DFT results

When an O atom (neighbours Ga at 1.85 Å (which has 4 O), Zn at 1.89 Å (4 O), Zn at 1.94 Å (4 O)) in amorphous InGaZnO_x (In/Ga/Zn molar ratio 1/3/6) (sample 3, generated by quenching, no defect introduced, smeared by 1 eV, energy axis anchored to the peak position measured for ZnO) is calculated with r²SCAN with a full core hole (remark: not checked against measurements; a learned potential made the glass), the cross section at the 1st of 4 maxima in the O K-edge NEXAFS spectrum is 1.16 Mb, the O K-edge XAS intensity at the top of peak 2 of 4 (as a cross section) is 0.74 Mb, the σ_abs at the 3rd of 4 O K-edge peaks is 0.43 Mb and the O K-edge NEXAFS peak height (absolute cross section, 4th of 4 peaks) is 0.47 Mb.

When an O atom (neighbours Ga at 1.82 Å (which has 4 O), Zn at 1.96 Å (4 O), Zn at 1.98 Å (4 O)) in amorphous InGaZnO_x (In/Ga/Zn molar ratio 1/1/4) (sample 1, generated by quenching, no defect introduced, smeared by 1 eV, energy axis anchored to the peak position measured for ZnO) is calculated with LAK with a full core hole on r²SCAN geometries (remark: not checked against measurements; a learned potential made the glass), the cross section at the 1st of 3 maxima in the O K-edge NEXAFS spectrum is 1.06 Mb, the O K-edge XAS intensity at the top of peak 2 of 3 (as a cross section) is 0.99 Mb and the σ_abs at the 3rd of 3 O K-edge peaks is 0.40 Mb.

When an O atom (neighbours Zn at 1.93 Å (which has 4 O), In at 2.04 Å (5 O), In at 2.20 Å (6 O)) in amorphous InGaZnO_x (In/Ga/Zn molar ratio 1/2/1) (sample 1, generated by quenching, no defect introduced, smeared by 1 eV, energy axis anchored to the peak position measured for ZnO) is calculated with r²SCAN with half a core hole (remark: not checked against measurements; a learned potential made the glass), the cross section at the 1st of 3 maxima in the O K-edge NEXAFS spectrum is 1.15 Mb, the O K-edge XAS intensity at the top of peak 2 of 3 (as a cross section) is 0.74 Mb and the σ_abs at the 3rd of 3 O K-edge peaks is 0.66 Mb.

When an O atom (of a hydroxyl; neighbours In at 2.12 Å (which has 5 O), In at 2.16 Å (5 O), Zn at 2.46 Å (5 O); H at 1.040 Å; 1.04 Å from the defect) at interstitial H (charge +1; as a hydroxyl; nearest metals Zn at 2.4 Å, In at 2.5 Å, Zn at 2.6 Å, In at 2.7 Å and Zn at 2.7 Å) in amorphous indium zinc oxide with an atomic In:Zn ratio of 1:1 (broadening of 1 eV, energy axis shifted so the ZnO peak matches experiment) is calculated with r²SCAN with a full core hole (remark: not checked against measurements; a learned potential made the glass; includes a lasting rearrangement of the glass), the cross section at the 1st of 4 maxima in the O K-edge NEXAFS spectrum is 0.64 Mb, the O K-edge XAS intensity at the top of peak 2 of 4 (as a cross section) is 0.69 Mb, the σ_abs at the 3rd of 4 O K-edge peaks is 1.58 Mb and the O K-edge NEXAFS peak height (absolute cross section, 4th of 4 peaks) is 0.42 Mb.

When an O atom (neighbours Ga at 1.83 Å (which has 4 O), Ga at 2.02 Å (4 O), Zn at 2.12 Å (4 O), In at 2.14 Å (5 O); 1.69 Å from the defect) at an O vacancy (charge +2; the missing O was bonded to 1 In, 1 Ga and 2 Zn; nearest metals Ga at 1.9 Å, In at 2.4 Å, Zn at 2.4 Å, Zn at 2.9 Å and Zn at 3.0 Å) in amorphous In-Ga-Zn oxide (In:Ga:Zn = 3:1:2) (1 eV broadening, energy scale calibrated to ZnO's measured peak) is calculated with r²SCAN with a full core hole (remark: not checked against measurements; a learned potential made the glass; includes a lasting rearrangement of the glass), the cross section at the 1st of 3 maxima in the O K-edge NEXAFS spectrum is 1.08 Mb, the O K-edge XAS intensity at the top of peak 2 of 3 (as a cross section) is 0.84 Mb and the σ_abs at the 3rd of 3 O K-edge peaks is 0.39 Mb.

When an O atom (neighbours Zn at 1.88 Å (which has 3 O), Zn at 2.09 Å (4 O), In at 2.13 Å (5 O), In at 2.26 Å (6 O); 2.23 Å from the defect) at an O vacancy (charge +2; the missing O was bonded to 1 Ga and 2 Zn; nearest metals Zn at 1.9 Å, Zn at 2.1 Å, Ga at 2.6 Å, Ga at 3.1 Å and Zn at 3.2 Å) in amorphous InGaZnO_x (In/Ga/Zn molar ratio 1/1/2) (broadening of 1 eV, energy axis shifted so the ZnO peak matches experiment) is calculated with r²SCAN with a full core hole (remark: not checked against measurements; a learned potential made the glass), the cross section at the 1st of 3 maxima in the O K-edge NEXAFS spectrum is 1.08 Mb, the O K-edge XAS intensity at the top of peak 2 of 3 (as a cross section) is 0.53 Mb and the σ_abs at the 3rd of 3 O K-edge peaks is 0.80 Mb.

We ran r²SCAN with half a core hole on an O atom (neighbours Zn at 1.92 Å (which has 4 O), Zn at 1.95 Å (4 O), In at 2.16 Å (5 O), In at 2.60 Å (5 O)) in amorphous InGaZnO4 generated with a cooling rate of 270 K/ps (lower-energy rearrangement of defect-free quenched sample 4, with a broadening of 1 eV, photon energies calibrated to the peak measured for ZnO) (remark: not checked against measurements; a learned potential made the glass) and found that its cross section at the 1st of 3 maxima in the O K-edge NEXAFS spectrum is 1.01 Mb, its O K-edge XAS intensity at the top of peak 2 of 3 (as a cross section) is 1.03 Mb and its σ_abs at the 3rd of 3 O K-edge peaks is 0.52 Mb.

We ran LAK with a full core hole on r²SCAN geometries on an O atom (neighbours In at 2.17 Å (which has 6 O), In at 2.18 Å (5 O), In at 2.19 Å (5 O), In at 2.24 Å (6 O)) in amorphous InGaZnO_x (In/Ga/Zn molar ratio 2/1/1) (sample 3, generated by quenching, no defect introduced, smeared by 1 eV, energy axis anchored to the peak position measured for ZnO) (remark: not checked against measurements; a learned potential made the glass) and found that its cross section at the 1st of 5 maxima in the O K-edge NEXAFS spectrum is 0.83 Mb, its O K-edge XAS intensity at the top of peak 2 of 5 (as a cross section) is 0.75 Mb, its σ_abs at the 3rd of 5 O K-edge peaks is 0.81 Mb, its O K-edge NEXAFS peak height (absolute cross section, 4th of 5 peaks) is 0.34 Mb and its O K-edge NEXAFS peak height (absolute cross section, 5th of 5 peaks) is 0.33 Mb.